First-principles data

crystal; system; method; triply degenerate eigenvalue of the elastic dipole tensor (q = +2, EF = Ev, > 0 for dilatation of the crystal) [eV]
Si (silicon); lattice vacancy, in its lowest form at each charge; hybrid DFT (HSE06); -2.1